{"formula": "P substituting for Al at the Σ3 (112)[1-10] symmetric tilt grain boundary in L12 Al3Sc", "case": "0.61 solute atoms per nm²", "xc": "DFT-PBEsol", "remark": "not checked against measurements", "segregation energy from the same sort of site in bulk Al₃Sc (negative if bound) at the most stable site [eV]": -1.10}